Computed values

When the (11-20) surface of FrCrSe2 [R-3m] (7.7 Å film) is calculated with HSE06, the ionization potential (IP) is 3.71 eV. We ran PBE0@PBE on the anti-CdCl2-type dicesium oxide(11-20) surface [R-3m] (8.3 Å thick) and found that its ionization potential (IP) is 3.57 eV. We ran LDA on a sheet of MgV2Cl6 [C2/m] (2 layers) (remark: not the ground state) and found that its ionization potential (IP) is 4.62 eV. When the ordered Bi2Se0.5Te2.5(010) surface [C2/m] (6.5 Å thick) is calculated with HSE12, the ionization potential (IP) is 4.19 eV. When an atomically thin sheet of indium(II) telluride [R-3m] (3-layer-thick film) is calculated with r²SCAN+D4+SOC, the ionization potential (IP) is 5.03 eV. We ran r²SCAN+D3(BJ) on an atomically thin sheet of Te2As2S [R-3m] (1L) and found that its ionization potential (IP) is 5.01 eV. When the (010) surface of RbKC2 [Pnma] (5.7 Å film) is calculated with r²SCAN+D3(BJ)-ATM, the ionization potential (IP) is 3.49 eV. When an atomically thin sheet of Ac2SiBr2 [P-3m1] (1L) is calculated with HISS, the ionization potential (IP) is 5.07 eV. When the silver gallium ditelluride(010) surface [P21/c] (4.1 Å thick) is calculated with LDA, the ionization potential (IP) is 5.56 eV. When the scandium orthotantalate(010) surface [Pmn21] (12.6 Å thick) is calculated with mTASK, the ionization potential (IP) is 7.19 eV. We ran HSE12s on an atomically thin sheet of Al2Mg2Se5 [P-3m1] (2-layer-thick film) and found that its ionization potential (IP) is 5.52 eV. We ran HSEsol on V_Ge[0] (3-fold site) in a sheet of Ge2O3 (30-atom supercell) and found that its ionization potential (IP) is 6.94 eV. We ran optPBE-vdW on an atomically thin sheet of SnHf4Se9Te [Cm] (2-layer-thick film) and found that its ionization potential (IP) is 5.54 eV. We ran HISS+SOC on the SnZnAsSb(010) surface [Cc] (8.6 Å thick) and found that its ionization potential (IP) is 5.25 eV. We ran r2SCAN on the Al3PAs2(100) surface [C2] (17.8 Å thick) and found that its ionization potential (IP) is 5.68 eV. We ran r2SCAN on an atomically thin sheet of InScS3 and found that its ionization potential (IP) is 6.77 eV. We ran r2SCAN on Br_Se in a sheet of nickel diselenide (5.56% Br doping) and found that its ionization potential (IP) is 5.38 eV. We ran LDA on an atomically thin sheet of plumbous oxide [P63mc] (4-layer-thick film) (remark: doubtful) and found that its ionization potential (IP) is 4.33 eV. When an atomically thin sheet of Sb3AsS6 [Pmc21] (2-layer-thick film) is calculated with rVV10 (remark: doubtful), the ionization potential (IP) is 5.73 eV. When Se_S[0] (next to 2 Hf and 1 Ti) in a sheet of TiHf2S4Se2 (27-atom supercell) is calculated with PBEsol, the ionization potential (IP) is 5.62 eV. When the (100) surface of H2InPO5 [P-1] (10.4 Å film) is calculated with r2SCAN, the ionization potential (IP) is 6.99 eV. When the (101) surface of Mg2GeSe4 [I-42m] (15.7 Å film) is calculated with HSE06, the ionization potential (IP) is 6.79 eV. We ran HSE06 on the Zn2MgTe3(010) surface [Cc] (19.8 Å thick) and found that its ionization potential (IP) is 5.84 eV. We ran HISS+SOC on the (010) surface of SrLaAgSe3 [P21/m] (8.5 Å film) and found that its ionization potential (IP) is 5.65 eV.